| compound | space group | system | functional | result |
|---|---|---|---|---|
| cubic Al3Sc | #221 | one H atom captured by the Al monovacancy, H with 1 Al and 2 Sc neighbors | r²SCAN | shortest H-Al interatomic distance 1.78 Å; shortest H-Sc interatomic distance 2.12 Å; d(H–V_Al) with the vacancy at the nearest ideal Al site 1.44 Å |
| tetragonal CuAl2 | #140 | Ti_Al + H_i defect complex, θ phase structure, 96-site supercell, 1.83 Å apart, sharing 3 host neighbours, H beside 3 Al | r²SCAN | shortest H-Al interatomic distance 1.88 Å |
| Ti2AlN | P63/mmc | H migration by the interstitial mechanism, at the highest saddle for diffusion within the (001) plane, H next to 1 Al and 2 Ti | r²SCAN | shortest H-Al interatomic distance 1.67 Å; shortest H-Ti interatomic distance 1.79 Å; shortest distance from H to any Al site of the undistorted host lattice 1.48 Å; jump length λ of the hydrogen atom 1.77 Å |
| hexagonal Ta2AlC | #194 | one H atom captured by the Ta monovacancy, H with 1 Al and 2 Ta neighbors | r²SCAN | shortest H-Al interatomic distance 1.72 Å; shortest H-Ta interatomic distance 1.96 Å; d(H–nearest occupied ideal Al site) 1.63 Å; separation between the hydrogen atom and the closest vacant tantalum lattice site 1.7 Å |